Simulation summary

1. NH2/H-terminated AlN(10-10), with one NH2 per surface Al and one H per surface N, reaction N-AlEt2* + NH3 → N-AlEt(NH2)* + C2H6 (co-reactant's ligand exchange; following N-H* + AlEt3 → N-AlEt2* + C2H6; the grafted Al is bonded to one N and one NH2 of the surface), surface cell area 0.93 nm²: HSE06-D3(BJ)//r2SCAN+rVV10 (remark: not checked against measurements) adsorption energy before reaction (negative if bound) -0.42 eV, reaction energy (from the separated reactants to the separated products) -0.60 eV, reaction energy (from the separated reactants to the separated products, at the best site found) -1.24 eV, reaction energy (from the separated reactants to the adsorbed products, before desorption) -0.91 eV, desorption energy of the gaseous product 0.31 eV
2. monolayer h-BN, reaction MoCl5 → MoCl4* + Cl* (dissociative adsorption), 1.35 nm² surface cell: r2SCAN+rVV10 (remark: not checked against measurements) adsorption energy before reaction (negative if bound) -0.51 eV
3. clean Si(001)-(2×1) surface, reaction NH3(g) → NH2* + H* (dissociative adsorption) at neighbouring atoms of two dimers in one row (bare Ge and bare Ge), surface cell area 2.36 nm²: HSE06-D3(BJ)//r2SCAN+rVV10 (remark: not checked against measurements; the adsorbed state is at another site) adsorption energy before reaction (negative if bound) -1.67 eV
4. bare Ge0.875Sn0.125(001)-2×1 surface, epitaxially strained to germanium (−1.9%), reaction BH3(g) → BH2* + H* (dissociative adsorption) at the two atoms of one dimer (bare Ge and bare Ge), surface cell area 2.56 nm²: RPBE//r2SCAN+rVV10 (remark: not checked against measurements; one random arrangement of the alloy) adsorption energy before reaction (negative if bound) -0.87 eV
5. clean Si(001)-2×1, reaction SiHCl3(g) → SiCl3* + H* (dissociative adsorption) at neighbouring atoms of two dimers in one row (bare Si and bare Si), 2.36 nm² cell: HSE06-D3(BJ)//r2SCAN+rVV10 (remark: not checked against measurements) adsorption energy before reaction (negative if bound) -0.55 eV
6. α-cristobalite SiO2(101) with 4.9 single silanols per nm², reaction O-Hf(NEtMe)3* + H2S → O-Hf(NEtMe)2(SH)* + HNEtMe (co-reactant's ligand exchange; following O-H* + Hf(NEtMe)4 → O-Hf(NEtMe)3* + HNEtMe; the grafted Hf is bonded to one O and one OH of the surface), 1.63 nm² cell: rev-vdW-DF2//r2SCAN+rVV10 (remark: not checked against measurements) adsorption energy before reaction (negative if bound) -0.45 eV, reaction energy (from the separated reactants to the separated products) -0.17 eV, reaction energy (from the separated reactants to the separated products, at the best site found) -0.46 eV, reaction energy (from the separated reactants to the adsorbed products, before desorption) -0.57 eV, desorption energy of the gaseous product 0.40 eV
7. clean Si(001)-(2×1) surface, reaction SiH3CH3(g) → SiH2CH3* + H* (dissociative adsorption; SiH2CH3 goes to the Sn atom and H to the Si atom) at the two atoms of one dimer (bare Si and bare Sn), surface cell area 2.36 nm²: rev-vdW-DF2//r2SCAN+rVV10 (remark: not checked against measurements) adsorption energy before reaction (negative if bound) -0.56 eV, reaction energy (from the separated reactants to the product, at the best site found) -1.47 eV
8. hydroxylated HfO2 (monoclinic) (-111), 2.3 terminal + 2.3 bridging OH/nm^2, reaction O-H* + Ir(acac)3 → O-Ir(acac)2* + Hacac (first ligand exchange), surface cell area 1.31 nm²: HSE06-D3(BJ)//r2SCAN+rVV10 (remark: not checked against measurements; a structure isn't fully relaxed; that state lies past the path's highest saddle) adsorption energy before reaction (negative if bound) -2.46 eV
9. hydroxylated α-Al2O3(0001), with 15.3 bridging OH per nm², reaction Ru(dmbd)(CO)3 → Ru(dmbd)(CO)2* + CO (neutral ligand's displacement; dmbd = 2,3-dimethylbutadiene), 1.37 nm² cell: HSE06-D3(BJ)//r2SCAN+rVV10 (remark: not checked against measurements) adsorption energy before reaction (negative if bound) -0.72 eV, reaction energy (from the separated reactants to the separated products) 0.52 eV, reaction energy (from the separated reactants to the separated products, at the best site found) 0.39 eV, reaction energy (from the separated reactants to the adsorbed products, before desorption) 0.26 eV, desorption energy of the gaseous product 0.25 eV
10. clean Si(001)-(2×1) surface, reaction GeH4(g) → GeH3* + H* (dissociative adsorption; GeH3 goes to the Ga atom and H to the Si atom) at the two atoms of one dimer (bare Si and bare Ga), surface cell area 2.36 nm²: rev-vdW-DF2//r2SCAN+rVV10 (remark: not checked against measurements) adsorption energy before reaction (negative if bound) -0.35 eV, reaction energy (from the separated reactants to the product) -1.49 eV
11. fluorinated monoclinic ZrO2(-111), with 18.0 F per nm², etch step *ZrF5 + HF(g) → *ZrF5-F + H (on 1 O) (HF splitting its H-F bond), 1.33 nm² cell: r2SCAN+rVV10 (remark: not checked against measurements; the surface is metastable, as it has a lower form) adsorption energy before reaction (negative if bound) -0.79 eV
12. germanium (100) surface in the 2×1 reconstruction with one bromine atom at each end of every dimer, etch step (*Ge)2(*GeBr)GeBr + HBr(g) → (*Ge)(*GeBr)GeBr2 + *GeH (HBr breaking the Ge-Ge back bond), 1.28 nm² supercell: RPBE//r2SCAN+rVV10 (remark: not checked against measurements) adsorption energy before reaction (negative if bound) 0.07 eV, reaction energy (from the separated reactants to the product) 1.34 eV
13. otherwise hydrogen-covered (000-1) face of 4H-SiC with bilayer steps, reaction SiH2(g) → SiH2* (addition to dangling bonds; the Si atom bridges the two sites) at two neighbouring atoms of a step's edge (bare Si and bare Si), surface cell area 2.62 nm²: r2SCAN+rVV10 (remark: not checked against measurements; a structure isn't fully relaxed; its electronic state is in doubt; one of the step's bonds has already formed) adsorption energy before reaction (negative if bound) -2.77 eV
14. α-AlF3 (11-20) surface, ligand transfer F* + Al(CH3)3 → CH3* + AlF(CH3)2, which hands CH3 to a top Al atom (originally bonded to 5 F), surface unit cell of 1.39 nm²: r2SCAN+rVV10 (remark: not checked against measurements) adsorption energy before reaction (negative if bound) -2.09 eV, reaction energy (from the separated reactants to the separated products) -0.30 eV, reaction energy (from the separated reactants to the adsorbed products, before desorption) -2.21 eV, desorption energy of the gaseous product 1.91 eV
15. H-precovered GaN(0001), reaction SiH2(g) + H* → SiH3* (insertion in a surface bond) at a surface Ga atom, H adatoms at 0.75 per surface atom, 1.05 nm² cell: RPBE//r2SCAN+rVV10 (remark: not checked against measurements; a structure isn't fully relaxed) adsorption energy before reaction (negative if bound) -1.23 eV, reaction energy (from the separated reactants to the product) -2.26 eV
16. H-capped InP(001)-2×2, reaction InCH3(g) + H* → InH(CH3)* (insertion in a surface bond) at a surface P atom, 1 H/dimer, cell area 1.39 nm²: RPBE//r2SCAN+rVV10 (remark: not checked against measurements) adsorption energy before reaction (negative if bound) -0.01 eV, reaction energy (from the separated reactants to the product) -0.38 eV
17. clean GaAs(110), reaction PH3(g) → PH2* + H* (dissociative adsorption; PH2 goes to the Ga atom and H to the As atom) at two bonded surface atoms (bare Ga and bare As), 1.35 nm² cell: RPBE//r2SCAN+rVV10 (remark: not checked against measurements) adsorption energy before reaction (negative if bound) -0.18 eV, reaction energy (from the separated reactants to the product) 0.05 eV
18. clean wurtzite ZnO(10-10) surface, reaction Hf(NMe2)4 → Hf(NMe2)3* + NMe2* (dissociative adsorption), surface cell area 1.34 nm²: rev-vdW-DF2//r2SCAN+rVV10 (remark: not checked against measurements) adsorption energy before reaction (negative if bound) -3.33 eV, reaction energy (from the separated reactants to the product) -3.29 eV
19. amorphous InGaZnO4 with an OH coverage of 6.9 nm⁻², etch step *Ga + *OH + HCl(g) → *Ga-Cl + H2O(g) (HCl turning OH into H2O, with its Cl going to Ga), surface unit cell of 1.16 nm²: HSE06-D3(BJ)//r2SCAN+rVV10 (remark: not checked against measurements; one patch of a glass that a learned potential made; the surface is metastable, as it has a lower form) adsorption energy before reaction (negative if bound) -0.48 eV, reaction energy (from the separated reactants to the separated products) -0.85 eV, reaction energy (from the separated reactants to the adsorbed products, before desorption) -1.40 eV, desorption energy of the gaseous product 0.55 eV